Calculated properties

With r²SCAN, we obtain for the 12 O atoms (those within 4 Å of the defect) at an O vacancy (charge 0; the missing O was bonded to 1 In and 3 Zn; nearest metals Zn at 1.6 Å, Zn at 1.8 Å, In at 1.9 Å, Zn at 2.5 Å and Ga at 3.3 Å) in amorphous InGaZnO4 (a-InGaZnO4) (remark: not checked against measurements; a learned potential made the glass) an average initial-state O 1s BE shift vs. the same atoms in the defect-free cell of 0.06 eV.